Simulation summary

compound; symmetry; method; result
Cs2Bi2ZnS5; Pnma; r2SCAN+rVV10 shifted to the HSE06 gap; "refractive index at 589 nm (along a) 2.61; refractive index at 589 nm (along b) 2.87; refractive index at 589 nm (along c) 3.00"
C8H10ClN3O; P-1; r2SCAN+rVV10; "field gradient Vzz (O) -14.5 ×10²¹ V/m²; field gradient's asymmetry (O) 0.84; quadrupole coupling size (O) 8.95 MHz; highest NQR line (O) 2.43 MHz; field gradient Vzz (Cl) 2.87 ×10²¹ V/m²; field gradient's asymmetry (Cl) 0.96"